DFT results

According to r2SCAN+D3(BJ)-ATM, La substituting for Th in ThCu2Si2 (I4/mmm) (1 in 5) has a DOS within ~0.4 eV of EF of 0.246 states/eV per atom.
According to AM05, a Hf_Sc center in Zn₃Sc (#194) (16.7% Hf substitution) has a DOS within ~0.4 eV of EF of 0.463 states/eV per atom.